DFT results

| Formula | Space group | System | Functional | Result |
|---|---|---|---|---|
| L21 VFe2Al | - | -4.5% uniaxial strain along [001], other dimensions held | PET-OMat-S (machine-learned potential) | energy relative to the unstrained cell 32.57 meV/atom; uniaxial stress, positive in tension -21.15 GPa |
| CoPt2NiSi4 | Pm | +3% biaxial strain in the (001) plane | PET-OMat-S (machine-learned potential) | energy relative to the unstrained cell 20.59 meV/atom; mean in-plane stress, positive in tension 7.719 GPa |
| PbSi4C5 | R3m | -3.6% biaxial strain in the (0001) plane, other dimensions held | PET-OMat-S (machine-learned potential) | energy relative to the unstrained cell 45.70 meV/atom; mean in-plane stress, positive in tension -18.68 GPa |
| InGaSb2 | P3m1 | +1% biaxial strain in the (0001) plane | SevenNet-0 (machine-learned potential) | energy relative to the unstrained cell 1.189 meV/atom; mean in-plane stress, positive in tension 0.579 GPa |